With r²SCAN+rVV10, we obtain for the reaction O-Ni(C5H5)* + NH3 → O-Ni(NH2)* + CpH (co-reactant's ligand exchange; following O-H* + NiCp2 → O-Ni(C5H5)* + CpH; the grafted Ni is bonded to one O of the surface) on low-cristobalite SiO2(101) with 4.9 single silanol groups per square nanometre (surface supercell of 1.63 nm²) a zero-point vibrational energy (ZPVE) correction to the barrier height, measured from the adsorbed state of -0.15 eV, a difference in zero-point energy between the transition state and the separated reactants of -0.03 eV, a zero-point correction to E_ads before reaction of 0.12 eV and a zero-point vibrational contribution to the energy of reaction, from isolated reactants to isolated products of 0.00 eV.